## Y/V co-substituted Hf$_{0.5}$Zr$_{0.5}$O$_{2}$ (monoclinic, P21/c) with cation fractions of 9.38% and 9.38%, respectively, fully relaxed, single Hf$_{13}$Zr$_{13}$Y$_{3}$V$_{3}$O$_{64}$ SQS
r2SCAN meta-GGA results
remark: not checked against measurements
pseudocubic short-axis length: 5.133 Å
middle pseudocubic lattice parameter: 5.167 Å
long-axis lattice parameter of the pseudocubic cell: 5.376 Å

## β-Si3N4(10-10) with 4.5 NH2 and 4.5 NH per nm², surface N atom (bonded to 2 H and Si, and to In of the adsorbate; donating 2 H bonds to N; 0.1 Å above the adsorbate-free surface's top heavy atom) beside intact adsorbed InMe3, coverage 0.76 per nm²
r2SCAN on r2SCAN+rVV10 geometries results
ground-state Bader charge of N: -1.68 e
QTAIM charge of N in the presence of the core hole, including the hole's charge: -1.48 e

## Al$_{2}$O$_{3}$/4H-SiC(0001) stack, Al atom (bonded to 5 O at 1.84 to 1.98 Å; 3.0 Å from the defect's centre; 1.7 Å into the amorphous Al2O3 from the interface at the Si face (0001) of 4H-SiC) at interstitial H (charge +1; 1.2 Å into the amorphous Al2O3 from the interface at the Si face (0001) of 4H-SiC) in a stack
PBEsol ΔSCF on HSE06 geometries results
remark: atoms' shifts narrowly missed their lab check; one small model of the interface; the frozen core made Al's shifts 12% off in test molecules
Al 2p core-level shift relative to the same atom in the defect-free structure: 0.18 eV
contribution of initial-state effects to the aluminum 2p XPS shift compared with the same atom without the defect: 0.19 eV
core-hole screening contribution to the Al 2p shift with respect to the same atom in the absence of the defect: -0.01 eV

## amorphous HfO$_{2}$ sandwiched between TaN(001) electrodes with 4.8 additional O atoms/nm², Ta atom (bonded to 2 O at 2.01 to 2.02 Å and 4 N at 2.11 to 2.38 Å; bonded to the added O; in the electrode's outer plane) at interstitial O (1.9 Å into the amorphous HfO2 from the electrode's outer plane) in a stack
r2SCAN ΔSCF results
remark: atoms' shifts narrowly missed their lab check; one small model of the interface; the stack has a lower, rebuilt form; includes a wider rearrangement of the stack
ΔBE (Ta 4f, Fermi-referenced solid minus vacuum-referenced TaF$_{5}$ gas): -11.53 eV
Ta 4f XPS chemical shift from the mean line of the electrode interior in the defect-free stack: 0.33 eV

## H/Ge(110), reaction CH3(g) + H* → CH4(g) (abstraction by a radical) at a surface Ge atom, in-plane supercell area 1.36 nm²
r2SCAN+rVV10 results
remark: this method missed its lab check on barriers; no saddle was found
barrier height with respect to the start of the path: 0.00 eV
overall energy barrier including desorption (largest rise from any state to a later one): 0.08 eV

## fluorinated anatase TiO2(001), with 4.7 terminal F per nm², after replacing 4.7 O per nm² by 2 F each, 1.28 nm² cell
r2SCAN+rVV10 results
remark: a rebuilt layer, which a real surface needn't reach
shift of the vacuum level from the unmodified surface, relative to the potential deep in the slab: 0.59 eV

## In-Ga-Zn oxide (amorphous, 1:3:6 metal atomic ratio), Zn atom (neighbours O at 1.93, 2.01 and 2.09 Å; H at 1.63 Å; nearest metal In at 3.14 Å; 1.63 Å from the defect) at an O vacancy holding one H (charge -1; as H on metal; the missing O was bonded to 4 Zn; nearest metals Zn at 1.6 Å, Zn at 1.8 Å, Zn at 1.8 Å, Zn at 2.3 Å and Zn at 3.1 Å)
LAK ΔSCF on r2SCAN geometries results
remark: not checked against measurements; a learned potential made the glass; metals trap two of the electrons, and in HSE06 such forms are almost never as stable as charge +1; without the cell's charged background, about 0.2 eV higher per unit of positive charge
core-electron binding energy shift ΔCEBE of Zn 2p from the Zn mean in the defect-free film: -0.06 eV

## amorphous Al2O3 on amorphous InGaZnO4, Ga atom (bonded to 6 O at 1.88 to 2.11 Å; bonded to the added O; 5.4 Å into the amorphous InGaZnO4 from the interface) at interstitial O (charge -2; 6.4 Å into the amorphous InGaZnO4 from the interface) in a stack
r2SCAN ΔSCF on HSE06 geometries results
remark: atoms' shifts narrowly missed their lab check; one small model of the interface; includes a wider rearrangement of the stack
Ga 2p BE shift (reference: mean peak position inside the amorphous InGaZnO$_{4}$, defect absent): -0.89 eV

## the reaction CH3N(CH2)CHC(CH2)O* → CH3N(CH)CHC(CH2)O* + H* on Ni/Si-terminated NiSi(010) (axes b < a < c)
optB88-vdW//rev-vdW-DF2 results
remark: not checked against measurements
reaction energy with each species adsorbed separately: 0.37 eV

## Sc/Mo co-substituted HfO$_{2}$ (monoclinic, P21/c) with cation fractions of 12.5% and 6.25%, respectively, fully relaxed, single Hf$_{26}$Sc$_{4}$Mo$_{2}$O$_{64}$ SQS
r2SCAN+rVV10 results
effective CN of Sc: 6.5
mean bond length of scandium atoms: 2.143 Å
effective CN of Hf: 6.7
mean bond length of hafnium atoms: 2.121 Å
effective CN of Mo: 5.9
mean bond length of molybdenum atoms: 1.954 Å

## amorphous gallium zinc oxide with an atomic Ga:Zn ratio of 2:1, Ga atom (bonded to 4 O; 3.98 Å from the defect) at interstitial H (charge -1; as H on metal; nearest metals Zn at 1.6 Å, Ga at 1.8 Å, Ga at 2.9 Å, Zn at 3.1 Å and Zn at 3.2 Å)
HSE06 on r2SCAN geometries results
remark: such values missed their lab check; a learned potential made the glass; usually not the lowest form at this charge
⁷¹Ga quadrupolar coupling constant C_Q: -16.8 MHz

## bulk zinc blende (F-43m) GaN
r2SCAN on r2SCAN+rVV10 geometries results
remark: not checked against measurements
energy relative to bulk wurtzite (P63mc): 13.8 meV per cation

## amorphous SiO$_{2}$ surface with OSiMe3 and OH densities of 2.1 and 2.1 nm⁻², respectively, O atom (in C4H13HfO4; bonded to C and Hf; one of 3 alike) of reacted Hf(OMe)4 (turned into C4H13HfO4 (with H from the slab, on O)), adsorption density 0.69 nm⁻²
r2SCAN on r2SCAN+rVV10 geometries results
remark: one small patch, and a learned potential made the glass; the surface is metastable, as it has a lower form; other products may be lower
ground-state Bader charge of O: -1.22 e
QTAIM charge of O in the presence of the core hole, including the hole's charge: -0.70 e
core-hole-induced increase in the adsorbate's Bader electron count (overestimates CT): 0.12
difference between the highest and lowest initial-state O 1s shifts of like atoms: 0.40 eV

## amorphous In-Zn oxide (In:Zn = 1:2), Zn atom (bonded to 4 O at 1.90 to 2.12 Å), defect-free, quenched sample 7
r2SCAN meta-GGA results
remark: such values missed their lab check; a learned potential made the glass
C_Q (e²qQ/h) of ⁶⁷Zn: 26.5 MHz
EFG asymmetry parameter η: 0.40

## NbSi$_{2}$ (niobium disilicide) (space group P6$_{2}$22), cobalt diffusing by the vacancy mechanism, on the Nb sublattice, in a pair with one Nb vacancy
RPBE on r2SCAN geometries results
remark: not checked against measurements; an upper bound; activation energies built on it missed their lab check
migration energy along [001]: 4.45 eV
E$_{m}$ (3D), upper bound: 4.59 eV
maximum saddle-point energy of the dopant-moving jumps, with the lowest dopant–vacancy pair as zero: 3.15 eV

## the reaction Ir(MeCp)(cod)* → Ir(cyclo[CCH2CH2CHCHCH2CH2CH])(MeCp)* + H* on Ir(111) precovered with 7.4 O per nm², 1.61 nm² cell, cod: 1,5-cyclooctadiene
rev-vdW-DF2 results
remark: this method missed its lab check on clean surfaces' barriers; it binds differently on the clean surface; the clean surface's value is doubtful
difference in gas-referenced transition-state energy between the covered and clean surfaces (covered − clean): 0.99 eV